In experiments on unstrained Co (A1, Fm-3m), the band gap is 0 eV (metallic, no gap). At the PBEsol+DMFT level, fcc Co (-1% axial strain in the [001] direction) shows a computed band gap of 0.00 eV. According to hybrid DFT (HSE06), InGa3Sb3As7 in R3m, No. 160 (in the InGa3Al3As7 lattice) has a computed band gap of 0.00 eV. At the WC level, Fe5CoZn2 in Pbam shows a computed band gap of 0.00 eV. At the OFR2 level, FePt6Pd in Pmm2 shows a computed band gap of 0.00 eV. At the DD-RSH-CAM level, LaAlF6 in Fm-3m, No. 225 (-2% axial strain in the [110] direction) shows a computed band gap of 14.07 eV. In experiments on unstrained TeO2 (α, P41212), the optical gap is 3.75 eV. At the DD-RSH-CAM level, paratellurite (TeO2) ((001) in-plane biaxial strain of +3%) shows a computed band gap of 4.46 eV. At the hybrid DFT (HSE06) level, BaPdO3 in P63/mmc shows a computed band gap of 3.16 eV. According to hybrid DFT (HSE06), Zr2N2O in C2/m, No. 12 has a computed band gap of 2.90 eV. At the sX-LDA level, Cu4In4Se7S in Imm2 shows a computed band gap of 0.79 eV. According to DFT (r2SCAN), Cd8SeS3Te4 in C2, No. 5 (in the Hg8SeS3Te4 lattice) has a computed band gap of 1.06 eV. At the r2SCAN0 level, Cs2TlCl5 in I4mm (-0.75% uniaxial strain along [110]) shows a computed band gap of 4.48 eV. At the Hartree-Fock level, CdTiP2O8 in C2/m, No. 12 shows a computed band gap of 13.36 eV. According to DSH, KClF6 in R-3m, No. 166 (biaxially strained by +1.6% in the (11-20) plane, cell otherwise fixed) has a computed band gap of 7.13 eV. At the DFT (PBEsol) level, Ba3TiAl2O9 in P-3m1, No. 164 shows a computed band gap of 0.00 eV. At the GW (G0W0@PBE) level, RbPbBr3 in R-3c, No. 167 shows a computed band gap of 3.40 eV. According to DD-PBE0, Li2PbGeSe4 in I-42m has a computed band gap of 2.07 eV.